Calculated properties

Task: estimate the WC result for BaCaTiSnO6 (F-43m, cubic) (remark: doubtful: it includes the strain energy of another functional's geometry).
Answer: mixing enthalpy with respect to Fm-3m Ba2TiSnO6 and Fm-3m Ca2TiSnO6 11.01 meV atom⁻¹